Crystal  Symmetry  Case  Theory  Result  measured
CaMg15O16 (calcium magnesium oxide)  Pmmm, no. 47  -  DFT-HSE06  crystallographic density Dx 3.58 g/cm³; decomposition energy (negative if stable) 29 meV per atom  -
Zn10GaTi12N24 (zinc gallium titanium nitride)  P1, no. 1  -  DFT-r2SCAN  crystallographic density Dx 4.72 g/cm³; decomposition energy (negative if stable) 82 meV per atom; cohesive energy (E_coh) 5.03 eV atom⁻¹  -
Li2Al2VO5 (lithium aluminum vanadium oxide)  C2/m, no. 12  -  r2SCAN+U  crystallographic density Dx 3.89 g/cm³; decomposition energy (negative if stable) 36 meV per atom  -
TaSeCl  P21/m  -  vdW-DF-cx  crystallographic density Dx 7.41 g/cm³; decomposition energy (negative if stable) 33 meV per atom; total DOS at the Fermi energy 0.29 per eV per atom  -
B6O  R-3m, no. 166  -  DFT-r2SCAN  crystallographic density Dx 2.62 g/cm³; decomposition energy (negative if stable) -42 meV per atom  density = 2.65 g/cm³ (B4C type, powder, calculated from cell for B12O2, X-ray density)
Ga3AsS3  Pc, no. 7  -  r2SCAN+rVV10  crystallographic density Dx 4.07 g/cm³; decomposition energy (negative if stable) 9 meV per atom; cohesive energy (E_coh) 3.75 eV atom⁻¹  -
NiRhPb3  Pnma  -  DFT-PBEsol  crystallographic density Dx 12.09 g/cm³; decomposition energy (negative if stable) 92 meV per atom; total DOS at the Fermi energy 0.47 per eV per atom  -
Zn4GeTe5  P3m1, no. 156  -  r2SCAN+rVV10  crystallographic density Dx 5.77 g/cm³; decomposition energy (negative if stable) 19 meV per atom; cohesive energy (E_coh) 2.75 eV atom⁻¹  -
RaPtSi  P213  -  DFT-r2SCAN  crystallographic density Dx 9.60 g/cm³; decomposition energy (negative if stable) -186 meV per atom; cohesive energy (E_coh) 4.89 eV atom⁻¹; total DOS at the Fermi energy 0.21 per eV per atom  -
La3Ge2Si  Cmcm  -  DFT-r2SCAN  crystallographic density Dx 6.13 g/cm³; decomposition energy (negative if stable) 21 meV per atom; cohesive energy (E_coh) 4.93 eV atom⁻¹; total DOS at the Fermi energy 0.54 per eV per atom  -
Ti3Os2Ir2Si (titanium osmium iridium silicide)  Pn-3m, no. 224  -  DFT-r2SCAN  crystallographic density Dx 13.69 g/cm³; decomposition energy (negative if stable) 187 meV per atom; cohesive energy (E_coh) 6.85 eV atom⁻¹; total DOS at the Fermi energy 0.95 per eV per atom  -
MgNi2O3 (magnesium nickel oxide)  Immm, no. 71  -  r2SCAN+U  crystallographic density Dx 5.72 g/cm³; decomposition energy (negative if stable) 5 meV per atom  -
NiW4S8 (nickel tungsten sulfide)  P63mc, no. 186  -  DFT-r2SCAN  crystallographic density Dx 7.74 g/cm³; decomposition energy (negative if stable) 56 meV per atom; cohesive energy (E_coh) 5.41 eV atom⁻¹  -
WC (tungsten carbide)  P63/mmc, no. 194  treated as non-magnetic  DFT-r2SCAN  crystallographic density Dx 15.90 g/cm³; cohesive energy (E_coh) 7.73 eV atom⁻¹; total DOS at the Fermi energy 0.217 per eV per atom  WC (hexagonal, P-6m2): cohesive energy = 8.31 eV per atom (atomization energy from thermochemical data at 298 K); WC (α, hexagonal, P-6m2): density = 15.7 g/cm³ (293 K)
(H3O)2(NO2)(NO3)3  P21, no. 4  -  r2SCAN+rVV10  crystallographic density Dx 1.93 g/cm³; decomposition energy (negative if stable) 18 meV per atom; cohesive energy (E_coh) 3.62 eV atom⁻¹  -
Ti9Cd2Tl2Al2C5  R3m  -  DFT-r2SCAN  crystallographic density Dx 6.55 g/cm³; decomposition energy (negative if stable) 36 meV per atom; cohesive energy (E_coh) 5.35 eV atom⁻¹; total DOS at the Fermi energy 0.38 per eV per atom  -